{"formula": "the aqueous oxidation of the Si-Ge bond of SiH2(GeH3)-GeH3 (a cluster model of SiGe) by H2O2", "case": "4 further explicit waters, etchant at 1 mol/L, one-step oxidation", "xc": "PBE0-D3(BJ)/SMD//B3LYP-D4", "remark": "this method missed its lab check; ωB97M-V's barriers for Ge and SiGe are far above those from measured etch rates", "Gibbs energy barrier at 25 °C (largest rise from the reactants or any minimum reached first) [kJ/mol]": 112.8, "log10 of the Eyring rate per bond in s⁻¹ (25 °C, 1 mol/L of etchant)": -7.0}
{"formula": "bare W(100) surface", "case": "one impact of a neutral 25 eV He atom, incidence along the surface normal, impact parameter 0.90 Å with respect to first-layer W and 1.31 Å with respect to W at 1.5 Å depth, surface temperature 0 K, depth counted downward from the top host atom", "xc": "r²SCAN molecular dynamics", "remark": "one trajectory, not a mean", "kinetic energy of the slab (at 12.7 fs) [eV]": 0.60, "kinetic energy of the slab (at 15.1 fs) [eV]": 0.75, "kinetic energy of the slab (at 40.7 fs) [eV]": 3.82, "kinetic energy of the slab (at 47.9 fs) [eV]": 5.16, "kinetic energy of the slab (at 96.4 fs) [eV]": 4.81, "kinetic energy of the slab (at 191.6 fs) [eV]": 7.36}
{"formula": "a-SiO₂ (4.1 OH/nm²)", "case": "reaction O-H* + SiH3(NsBu2) → O-SiH3* + HNsBu2 (first ligand exchange; NsBu2 = di-sec-butylamido), lateral cell size 1.45 nm²", "xc": "HSE06-D3(BJ)//r²SCAN+rVV10 with a ωB97M-V cluster correction", "remark": "not checked against measurements; one patch of a glass that a learned potential made", "adsorption energy before reaction (negative if bound) [eV]": -1.12, "reaction energy (from the separated reactants to the separated products) [eV]": -0.72, "reaction energy (from the separated reactants to the adsorbed products, before desorption) [eV]": -1.51, "desorption energy of the gaseous product [eV]": 0.79}
{"formula": "wurtzite aluminium nitride", "sg": "P6₃mc, hexagonal", "case": "Mg(Al)–Zn(Al) center, charge -1, spin 1/2, about Cs symmetry, nucleus: Mg with 4 N at 2.00 to 2.07 Å, part of the defect, 2.05 Å from the atom with the most spin", "xc": "HSE06", "remark": "the isotropic part lacks core polarization", "isotropic ²⁵Mg hyperfine coupling a [MHz]": 3.75, "axial ²⁵Mg hyperfine coupling b (A∥ = a + 2b) [MHz]": -0.95}